Computed values

the aqueous cleavage of the Si-H bond of Si(SiH3)3-H (a cluster model of silicon) by water (helped by HF), 3 further explicit waters, etchant at 1 mol/L, associative path by r2SCAN-D4/SMD//B3LYP-D4 (remark: this method missed its lab check; in ωB97M-V/SMD it lies below a neighboring minimum, so is no barrier from that side) => Gibbs energy of the second transition state relative to the separated reactants (Si-H breaks and H transfer, 25 °C) 117.5 kJ/mol
RP-type layered perovskite Sr5Ti4O13, (001) film clamped to the lattice of SrVO3, space group Ccce, the ideal Ruddlesden-Popper cell's axes a ≤ b by PBEsol on r2SCAN+rVV10 geometries (remark: not checked against measurements) => mean Born effective charge of Sr along a 2.47 e, mean Born effective charge of Sr along b 2.47 e, mean Born effective charge of Sr along c 2.66 e, mean Born effective charge of Ti along a 7.33 e, mean Born effective charge of Ti along b 7.33 e, mean Born effective charge of Ti along c 6.12 e
wurtzite CoO(0001) with 5.7 bridging OH per nm² (a model of cobalt's native oxide), reaction Hacac → acac* + H* (by O-H scission; Hacac = acetylacetone (enol)), 1.40 nm² cell by r2SCAN+rVV10 (remark: not checked against measurements) => reaction energy (from the separated reactants to the adsorbed products) -1.81 eV
Co-doped 2H-WS2 monolayer (free-standing) with Co replacing W and a neighbouring adsorbed H atom by rev-vdW-DF2 (remark: such values missed their lab check) => transition level above valence band (+1/0) 0.34 eV, transition level below conduction band (+1/0) 1.53 eV, transition level relative to the vacuum level (+1/0) -5.59 eV, transition level above valence band (0/-1) 1.29 eV, transition level below conduction band (0/-1) 0.57 eV, transition level relative to the vacuum level (0/-1) -4.64 eV
a-TiO2 with a surface OH coverage of 4.1 per nm², reaction O-H* + Ru(EtCp)2 → O-Ru(EtCp)* + EtCpH (Ru(EtCp)2 = bis(ethylcyclopentadienyl)ruthenium) at a full inhibitor layer of (dimethylamino)trimethylsilane (bound by SiMe3(NMe2) + H* → SiC3H9* + C2H7N; 3.4 per nm²), less one molecule per cell,, 1.46 nm² supercell by r2SCAN+rVV10 (remark: one patch of a glass that a learned potential made) => reacting H-C distance at the transition state 1.39 Å, reacting Ru-O distance at the transition state 2.14 Å, reacting O-H distance at the transition state 1.22 Å, reacting Ru-C distance at the transition state (shortest of 5) 2.16 Å, reacting Ru-C distance at the transition state (longest of 5) 3.09 Å
Lu substituting for Ga at the 180° domain wall on (10-10) in wurtzite GaN, zigzag inversion domain wall IDB*, defect charge 0, one defect in every 99 Å² of wall plane, wall held planar throughout its motion by r2SCAN+rVV10 (remark: not checked against measurements) => barrier for the wall to step through the defect (easier direction) 3.352 eV, barrier for the wall to step through the defect (harder direction) 3.501 eV, highest overall climb for the wall to pass the defect (easier direction) 3.535 eV, highest overall climb for the wall to pass the defect (harder direction) 3.555 eV, barrier for the same area of wall without the defect 3.439 eV
neutral Pd atom interacting with a neutral Pt atom in vacuum, ΔE = E_pair − ΣE_atom, lowest electronic state identified by scalar-relativistic PBE0 (remark: not checked against measurements; lacks spin-orbit coupling, which matters here) => interaction energy (1.8 Å apart) 4.248 eV, interaction energy (2 Å apart) -0.138 eV, interaction energy (2.2 Å apart) -1.525 eV
(Ca, Si)-codoped w-GaN with Ca on 4.17% and Si on 4.17% of cation sites, zero stress, one Ga44Ca2Si2N48 special quasirandom structure (SQS), single-domain by DFT (LDA) (remark: not checked against measurements) => piezoelectric constant e33 0.84 C/m², piezoelectric constant e31 -0.46 C/m², piezoelectric constant e15 -0.34 C/m², piezoelectric constant e31,f of a clamped film -0.69 C/m²
one Ar atom on free-standing graphene with a six-atom hole (one ring) whose 6 rim atoms each carry one H, at the transition state for permeation by r2SCAN+rVV10 => deformation energy of the sheet 0.85 eV, net spin moment 0.00 μB
a-InGaZnO4, O atom (bonded to 2 Ga and 1 Zn; 2.74 Å from the defect) at an O vacancy holding two H (charge 0; as two H on metals; the missing O was bonded to 1 In, 1 Ga and 1 Zn; nearest metals Ga at 1.8 Å, Zn at 2.2 Å, In at 2.3 Å, Zn at 2.8 Å and Ga at 3.6 Å) by DFT-r2SCAN (remark: such values missed their lab check; a learned potential made the glass; includes a lasting rearrangement of the glass) => quadrupole coupling C_Q of ¹⁷O 4.75 MHz, field-gradient asymmetry η 0.40
gaseous Rh(EtCp)(CO), name: carbonyl(ethylcyclopentadienyl)rhodium by ωB97X-D3(BJ) (remark: a ground state's spin is unsure) => Hirshfeld charge on the Rh atom 0.21 e, Hirshfeld charge on the ethylcyclopentadienyl ligand -0.08 e, Hirshfeld charge on the carbonyl ligand -0.13 e
bare NiAl (110) substrate, N atom (bonded to 2 C and Ti, and to Al of the surface; one of 2 alike) of intact adsorbed Ti(NMe2)4, adsorbate coverage of 1.08 per nm² by r2SCAN on r2SCAN+rVV10 geometries => Bader charge of N (ground state) -1.44 e, Bader charge of N (with the core hole, counting its charge) -1.30 e, adsorbate's gain of Bader electrons with the core hole (which overstates the charge transfer) 0.54
bare Si(001)-2×1 surface, reaction GeH3CH3(g) → GeH2CH3* + H* (dissociative adsorption) at neighbouring atoms of two dimers in one row (bare Si and bare Si), 2.36 nm² surface cell by rev-vdW-DF2//r2SCAN+rVV10 (remark: r2SCAN+rVV10 missed its lab check on barriers; other bonds change too; the product isn't quite the equation's) => reverse barrier 1.63 eV
substitutional N on the O site near the a-SiO2/a-InGaZnO4 interface, model 2, 6.4 Å deep in a-InGaZnO4, measured from interface 1 by TASK (remark: one site in one model; a metastable level in HSE06; includes a wider rearrangement of the stack; an unsure charge correction; the same calculation in HSE06 missed its lab check) => transition level above valence band of amorphous InGaZnO4 (+4/+3) 1.17 eV
low quartz (SiO2), Hg_Si center, M_tot = 1 μ_B at q = -1, M_tot = 0 μ_B at q = -2, metastable state at q = -1 by DFT-r2SCAN (remark: this method missed its lab check) => transition level above valence band (-1/-2) 3.09 eV, transition level below conduction band (-1/-2) 3.51 eV
otherwise H-covered Si(110), reaction SiH3CH3(g) → SiH2CH3* + H* (dissociative adsorption; SiH2CH3 goes to the Ge atom and H to the Si atom) at two bonded surface atoms (bare Si and bare Ge), 1.25 nm² cell by RPBE//r2SCAN+rVV10 (remark: r2SCAN+rVV10 missed its lab check on barriers) => activation barrier (from the adsorbed state) 0.48 eV, transition-state energy (relative to the separated reactants) 0.63 eV, reverse barrier 1.88 eV, overall barrier (largest rise from any state to a later one) 0.63 eV
Ru(40-43) (P63/mmc), unreconstructed stepped surface, (10-11) terraces with closely spaced top two planes, edge termination second lowest in PBEsol energy, with 6-fold coordinated Ru as its least coordinated atom by LDA on rescaled PBEsol geometries (remark: not checked against measurements) => surface energy 3.78 J/m2
reaction SiC* → C* + Si* on Si-terminated Mo3Si(110) by optB88-vdW//rev-vdW-DF2 (remark: the same calculation in rev-vdW-DF2 missed its lab check) => activation barrier from the adsorbed reactant 0.90 eV
the aqueous cleavage of the Si-Si bond of SiH3-SiH3 (a cluster model of silicon) by HF, 3 further explicit waters, etchant at 1 mol/L, associative path by LC-ωPBE-D3(BJ)/SMD//B3LYP-D4 (remark: this method missed its lab check) => Gibbs energy barrier at 25 °C (largest rise from the reactants or any minimum reached first) 120.4 kJ/mol, log10 of the Eyring rate per bond in s⁻¹ (25 °C, 1 mol/L of etchant) -8.3
gaseous SnMe3(SiH3), name: trimethyl(silyl)tin by ωB97M-V//ωB97X-D3(BJ) (remark: the ion is at best metastable) => Sn 5p share of the extra electron's orbital in the relaxed anion 27 %, Si 3p share of the extra electron's orbital in the relaxed anion 20 %, Sn 5s share of the extra electron's orbital in the relaxed anion 15 %, C 2p share of the extra electron's orbital in the relaxed anion 10 %, H 1s share of the extra electron's orbital in the relaxed anion 10 %, Si 3s share of the extra electron's orbital in the relaxed anion 9 %
the reaction N2* → 2 N* on Rh(111) precovered with 9.9 O per nm², 1.01 nm² cell by rev-vdW-DF2 (remark: the barrier may be too high, as the path starts above the reactants' lowest state; the layer rearranges into a higher form than its reference, and a lower one may exist; the search may have missed a lower arrangement of the layer) => N-N distance in the transition state (breaking bond) 1.78 Å, magnitude of the transition state's imaginary frequency (rigid slab) 606 cm-1, net Bader charge on the adsorbate in the transition state -0.90 e, zero-point correction to the forward barrier -0.02 eV
gaseous TiCl2(OEt), name: dichloro(ethoxo)titanium by PBE0-D3(BJ)//ωB97X-D3(BJ) (remark: not checked against measurements) => vertical ionization energy 8.33 eV, adiabatic ionization energy 8.03 eV, vertical electron affinity 0.79 eV, adiabatic electron affinity 1.29 eV, anion vertical detachment energy 1.75 eV
β-Si3N4(0001) with 6.0 NH2 and 6.0 NH per nm², S atom (bonded to N and Si of the surface; accepting an H bond from N) of reacted atomic S (turned into H2NS (with NH2 from the slab, on Si)), coverage 0.67 per nm² by r2SCAN ΔSCF on r2SCAN+rVV10 geometries (remark: not checked against measurements; other products may be lower) => core-level S 2p3/2 binding-energy shift (relative to S bonded to 2 H in gaseous H2S) -3.44 eV, initial-state part of the S 2p3/2 shift (relative to S bonded to 2 H in gaseous H2S) -1.00 eV, final-state (screening) part of the S 2p3/2 shift (relative to S bonded to 2 H in gaseous H2S) -2.44 eV
the gas-phase dissociative ionization e⁻ + Hf(NMe2)2(OMe) → Hf(NMe2)(OMe)⁺ + NMe2 + 2 e⁻ by r2SCAN-D4//ωB97X-D3(BJ) (remark: not checked against measurements) => thermochemical threshold energy at 0 K 9.47 eV